First-principles data

Crystal & Space group & System & Functional & Remark & Result \\
\hline
rhombohedral KNbO$_3$ & - & Cs substituting for K (CsK), site fraction 1/9 & HISS & - & calculated largest spacing between adjacent energy levels near the Fermi level 4.311 eV; calculated HOMO-LUMO energy gap ΔE$_{HL}$ 4.311 eV \\
Sc$_4$Sb$_3$Te & Cmmm, no. 65 & Y substituting for Sc (YSc) (next to 5 Sb and 1 Te), site fraction 1/16 & r2SCAN meta-GGA & - & lattice parameter a 8.353 angstrom; b 11.81 angstrom; length of lattice vector c 4.175 angstrom; avg. dopant–NN distance (6 neighbors) 3.028 angstrom; change in cell volume per atom 1.127 % \\
Nb$_7$B$_6$S & P$\bar{1}$, no. 2 & dopants on mutually distant sites & r2SCAN+SOC & doubtful: it includes the strain energy of another functional's geometry & energy change ΔE on forming the pair from isolated defects 0.132 eV \\
BaSiSe$_3$ & C2/m, no. 12 & - & r2SCAN meta-GGA & - & mean atomic volume 29.2 A^3/atom \\
Hf$_3$SnO$_8$ & P2, no. 3 & S substituting for O (SO) (site 1 of 4), site fraction 1/16 & DFT (PBEsol) & - & calculated largest spacing between adjacent energy levels near the Fermi level 2.482 eV; calculated HOMO-LUMO energy gap ΔE$_{HL}$ 2.482 eV \\
EuIn$_4$ & - & (110)-oriented film, around 9 angstroms thick, outermost indium swapped out for magnesium & r2SCAN meta-GGA & - & magnetic moment 1.43 μB per atom \\
Ba$_2$GeAs$_2$ & P2$_1$/c, no. 14 & - & HSE06 hybrid DFT & - & calculated VBM–CBM gap 0.95 eV \\
TaMoCN & P3m1, no. 156 & B substituting for C (BC) (site 2 of 2), x_B = 25% & DFT (PBEsol) & - & electronic density of states near the Fermi level (within about 0.4 eV) 0.422 states/eV per atom \\
Co$_5$NiAl$_2$ & Amm2, no. 38 & - & r2SCAN meta-GGA & - & magnetic moment 0.95 μB per atom \\
Cr$_8$Co(100) slab & I4/mmm, no. 139 & slab thickness = 8.4 Å & r2SCAN meta-GGA & doubtful & average nearest-neighbor distance ⟨d$_{NN}$⟩ 2.468 angstrom; slab thickness d between the centres of the outermost atoms 7.369 angstrom; separation of the closest pair of atoms 2.430 angstrom \\
Ba3Sc2Bi4 & C2/m & (010) surface, 9.9 Å film & HSEsol & doubtful: the k-mesh, or the interpolation on it, may be too coarse & calculated E$_g$ (direct) 0.885 eV \\
In$_5$AlP$_5$Sb & P3m1, no. 156 & neutral In-on-P antisite (InP) (site 2 of 5), 48 atoms per supercell, pure elements as reference & DFT-LDA & doubtful: it includes the strain energy of another functional's geometry & ΔE$_f$ 2.27 eV \\
AgCu$_2$I$_4$ & C2, no. 5 & - & DFT (PBEsol) & - & electronic density of states near the Fermi level (within about 0.4 eV) 0.693 states/eV per atom \\
V$_3$BC & Cmcm, no. 63 & - & HSE06 hybrid DFT & doubtful: it includes the strain energy of another functional's geometry & formation enthalpy -0.75 eV per atom \\
In$_3$Ga$_5$Se$_6$S$_2$ & P3m1, no. 156 & neutral Ga vacancy (VGa) (site 5 of 5), 48 atoms/cell & r2SCAN+rVV10 & - & calculated largest spacing between adjacent energy levels near the Fermi level 0.283 eV; calculated HOMO-LUMO energy gap ΔE$_{HL}$ 0.000 eV \\
Hf$_5$In & P4/mmm, no. 123 & - & DFT (PBEsol) & without LO-TO splitting & highest optical phonon frequency at Γ 149 cm-1 \\